Compound, Space group, Case, Method, Remark, Result, observed
SrPt3Si2, P6/mmm, -, PET-MAD-S 1.6 (machine-learned potential), -, isotropic shear modulus μ (Hill approximation) 66.01 GPa; aggregate Young's modulus Y (VRH) 172.1 GPa; elastic constant C11 216.2 GPa; elastic constant C12 88.11 GPa; elastic constant C13 99.99 GPa; elastic constant C33 335.5 GPa, -
TeO2 (tellurium dioxide), C2, -3% (100) biaxial strain, hybrid DFT (HSE06), -, theoretical band-gap energy 4.4 eV, unstrained TeO2 (amorphous): optical gap 3.44 eV
Cs2K2ZnAs2, R-3m, -, DD-r²SCANH, -, theoretical Eg^dir 2.212 eV, -
GaSnO2, R-3m, -, DFT (r2SCAN), -, phonon-limited basal-plane resistivity at room temperature 5.336 μΩ-cm; phonon-induced electrical resistivity in the c direction at room temperature 107.9 μΩ-cm; electron-phonon coupling parameter 0.357; electronic mean free path at room temperature 21.95 nm, -
Zr2CoNi, P21/m, -1% (001) biaxial strain, EAM (force field), doubtful: it relaxed to a cell whose proportions differ from the given one's by over 8%, energy difference ΔE with respect to the unstrained lattice 1.281 meV atom⁻¹; ⟨σ∥⟩ (tension positive) -1.285 GPa, -
Hf2CSn MAX phase, -, +6.75% shear deformation between [1-100] and [0001], DFT (r2SCAN), -, theoretical band-gap energy 0.0 eV, -
NbMoCN, R3m, at a pressure of 5 GPa, DFT (r2SCAN), -, atomic volume 11 Å3/atom, -
Ca2Co3Au, R-3m, -2% (10-10) biaxial strain, DFT (r2SCAN), -, frequency of the lowest Γ-point optical mode (negative values denote imaginary frequencies) 116.3 cm⁻¹, -
Sc3ZrCu2, P4/mmm, -, DFT (PBEsol), -, electronic DOS in a window of about ±0.4 eV centered on the Fermi energy 0.989 states/eV per atom; maximum zone-centre vibrational frequency of the computational cell 243.3 cm⁻¹, -
CsNaOsO4, I-4, -1.5% biaxial (100) strain at constant perpendicular cell length, DFT (PBEsol), -, frequency of the lowest Γ-point optical mode (negative values denote imaginary frequencies) 72.50 cm⁻¹; ε∞ (isotropic average) 2.686; zero-frequency electronic refractive index (directional average) 1.639, -
LiTiTe2, P-3m1, -, PBEsol+DMFT, -, maximum PM-phase persistent d-shell moment 0.580 Bohr magnetons; largest instantaneous d-shell moment m_inst 1.670 Bohr magnetons; quasiparticle mass enhancement 1.574, -
monoclinic ZrO2, P21/c, -2.4% uniaxial strain along [010], evGW0@r²SCAN, -, theoretical band-gap energy 5.7 eV, "unstrained ZrO2 (monoclinic, P21/c): band gap 5.83 eV (direct)"